When the etch step (*O)SiCl3 + HF(g) → *OH + SiCl3F(g) (HF breaking the last Si-O back bond; once the site has reacted with 2 HCl) on hydroxylated α-cristobalite SiO2(101) (4.9 OH/nm², single silanols) (1.63 nm² cell) is calculated with HSE06-D3(BJ)//r2SCAN+rVV10 with a ωB97M-V cluster correction (remark: not checked against measurements), the adsorption energy ΔE_ads of the unreacted species (more negative = more strongly bound) is -0.61 eV, the reaction energy from separated reactants to separated products is 0.08 eV, the E(adsorbed products) − E(separated reactants) is -0.25 eV and the energy required to desorb the volatile reaction product is 0.33 eV.